DFT results

MgTaRh₂ (100) surface (I4/mmm, #139), 4.2 Å thin film / PBEsol+DMFT / largest long-lived d-shell local moment in the paramagnetic state: 0.054 μ_B / largest instantaneous d-shell moment m_inst: 1.180 μ_B / ratio of the quasiparticle effective mass to the band mass: 1.050
Ni₃Cu₄ (I4/mmm, #139), neutral Cu vacancy (site 2 of 2), calculated in a cell of 35 atoms / PBEsol+DMFT / largest long-lived d-shell local moment in the paramagnetic state: 0.274 μ_B / largest instantaneous d-shell moment m_inst: 1.013 μ_B
Ca₃CrN₃ (Cmcm, #63) / PBEsol+DMFT / largest long-lived d-shell local moment in the paramagnetic state: 0.954 μ_B / largest instantaneous d-shell moment m_inst: 1.837 μ_B / ratio of the quasiparticle effective mass to the band mass: 3.607
MnPt₇Ge₂ (I4/mmm, #139) / PBEsol+DMFT / largest long-lived d-shell local moment in the paramagnetic state: 4.110 μ_B / largest instantaneous d-shell moment m_inst: 4.196 μ_B
FeNiSnO₄ (Imma, #74) / PBEsol+DMFT / largest long-lived d-shell local moment in the paramagnetic state: 3.850 μ_B / largest instantaneous d-shell moment m_inst: 3.870 μ_B
La₂Ni₃AuAs₄ (P-4m2, #115), neutral Au vacancy, calculated in a cell of 40 atoms / PBEsol+DMFT / largest long-lived d-shell local moment in the paramagnetic state: 0.108 μ_B / largest instantaneous d-shell moment m_inst: 1.000 μ_B
CrP (chromium(III) phosphide), film, in (100) orientation,, thickness ~9 Å, V replacing the outermost Cr atoms / PBEsol+DMFT / largest long-lived d-shell local moment in the paramagnetic state: 1.786 μ_B / largest instantaneous d-shell moment m_inst: 2.492 μ_B
Cu₃InO₆ (Cmmm, #65), Cd-for-Cu substitution (4-fold site), substitution level 1/9 / PBEsol+DMFT / largest long-lived d-shell local moment in the paramagnetic state: 0.374 μ_B / largest instantaneous d-shell moment m_inst: 0.997 μ_B
PdHgRh2O6 (Cmmm) / PBEsol+DMFT / largest long-lived d-shell local moment in the paramagnetic state: 0.283 μ_B / largest instantaneous d-shell moment m_inst: 1.322 μ_B
MnIr5, (010) film, about 11 Å thick, with Pt for the outermost Ir / PBEsol+DMFT / largest long-lived d-shell local moment in the paramagnetic state: 3.015 μ_B / largest instantaneous d-shell moment m_inst: 3.333 μ_B
cubic perovskite strontium ferrate(IV), Zr-for-Sr substitution, substitution level 1/7 / PBEsol+DMFT / largest long-lived d-shell local moment in the paramagnetic state: 4.117 μ_B / largest instantaneous d-shell moment m_inst: 4.225 μ_B
AgMnSe₂ (P-3m1, #164), neutral antisite Mn on the Ag sublattice, calculated in a cell of 36 atoms / PBEsol+DMFT / largest long-lived d-shell local moment in the paramagnetic state: 4.422 μ_B / largest instantaneous d-shell moment m_inst: 4.473 μ_B
Co₃Ag₂Cu₃ (Cm, #8), neutral Cu vacancy (next to 3 Ag, 5 Co and 4 Cu), calculated in a cell of 24 atoms / PBEsol+DMFT / largest long-lived d-shell local moment in the paramagnetic state: 1.766 μ_B / largest instantaneous d-shell moment m_inst: 1.905 μ_B
CrIrCo₂ (Cmcm, #63) / PBEsol+DMFT / largest long-lived d-shell local moment in the paramagnetic state: 0.274 μ_B / largest instantaneous d-shell moment m_inst: 2.038 μ_B / ratio of the quasiparticle effective mass to the band mass: 1.462
Co5Pt4 (I4/mmm) / PBEsol+DMFT / largest long-lived d-shell local moment in the paramagnetic state: 1.260 μ_B / largest instantaneous d-shell moment m_inst: 1.795 μ_B / ratio of the quasiparticle effective mass to the band mass: 2.814
Ti₃VO₈ (Immm, #71) / PBEsol+DMFT / largest long-lived d-shell local moment in the paramagnetic state: 0.971 μ_B / largest instantaneous d-shell moment m_inst: 1.541 μ_B
VW₃CN₃ (11-20) surface (P3m1, #156), 4.3 Å thin film / PBEsol+DMFT / largest long-lived d-shell local moment in the paramagnetic state: 0.487 μ_B / largest instantaneous d-shell moment m_inst: 1.843 μ_B / ratio of the quasiparticle effective mass to the band mass: 1.148
TiNbSi₄ (110) surface (C2/m, #12), 10.2 Å thin film / PBEsol+DMFT / largest long-lived d-shell local moment in the paramagnetic state: 0.315 μ_B / largest instantaneous d-shell moment m_inst: 1.782 μ_B / ratio of the quasiparticle effective mass to the band mass: 1.197
TbTi₂Ga₄ (101) surface (I4/mmm, #139), 8.4 Å thin film / PBEsol+DMFT / largest long-lived d-shell local moment in the paramagnetic state: 0.387 μ_B / largest instantaneous d-shell moment m_inst: 1.670 μ_B / ratio of the quasiparticle effective mass to the band mass: 1.212
orthorhombic MgSiN2 (Pna21), Co substituting for Mg, 1 in 8 / PBEsol+DMFT / largest long-lived d-shell local moment in the paramagnetic state: 2.813 μ_B / largest instantaneous d-shell moment m_inst: 2.850 μ_B
Mn₂FeCoN₄ (I-4, #82), Mg-for-Mn substitution (site 1 of 2), substitution level 1/8 / PBEsol+DMFT / largest long-lived d-shell local moment in the paramagnetic state: 1.130 μ_B / largest instantaneous d-shell moment m_inst: 2.254 μ_B
Sc₂CoGa (P4/mmm, #123), Rh-for-Co substitution, substitution level 1/8 / PBEsol+DMFT / largest long-lived d-shell local moment in the paramagnetic state: 0.517 μ_B / largest instantaneous d-shell moment m_inst: 1.505 μ_B
Pt4In, (100) film, about 9 Å thick ({310} on the underlying cubic axes), with Pd for the outermost Pt / PBEsol+DMFT / largest long-lived d-shell local moment in the paramagnetic state: 0.042 μ_B / largest instantaneous d-shell moment m_inst: 0.698 μ_B / ratio of the quasiparticle effective mass to the band mass: 1.010
YFeIn₅ (Pmmm, #47), Hf-for-Y substitution, substitution level 1/4 / PBEsol+DMFT / largest long-lived d-shell local moment in the paramagnetic state: 0.980 μ_B / largest instantaneous d-shell moment m_inst: 1.967 μ_B